Calculated properties

We ran DFT (PBEsol) on the (100) surface of K4OBr2 (I4/mmm) (12.8 Å film) and found that its electron affinity is 1.65 eV. When the tetragonal ordered AlP0.5As0.5 (110) surface (I-42d) (film thickness 5.9 Å) is calculated with r2SCAN meta-GGA, the electron affinity is 5.01 eV.